First-principles data

compound	symmetry	case	functional	remark	formation energy [eV]
Ga5Al2As4Sb3	P1	neutral Sb antisite on the Ga site (Sb_Ga) (site 5 of 5), 42-atom simulation cell, with respect to the elemental phases	LDA	doubtful: it includes the strain energy of another functional's geometry	1.76
chalcopyrite GaAlAs2	-	neutral Ga antisite on the Al site (Ga_Al), 40-atom simulation cell, with respect to the elemental phases	r2SCAN	-	0.34